Simulation summary

Q: What does PBEsol on r²SCAN+rVV10 geometries give for a vacuum-separated Hf0.5Zr0.5O2 (001) slab containing 6 cation planes and constructed from the tetragonal structure (space group P42/nmc) (indexed on a 3.6 × 3.6 × 5.2 Å cell, Hf and Zr in alternate planes, at +3% biaxial strain, bare, held to its symmetry) (remark: not checked against measurements; keeps its phase only while its symmetry is held)?
A: The surface formation energy (mean of both faces, relative to the equally strained crystal) is 1.38 J/m^2, the energy relative to the unstrained bulk monoclinic (P21/c) phase is 609.8 meV per cation and the magnitude of the vacuum potential step across the slab is 0.00 eV.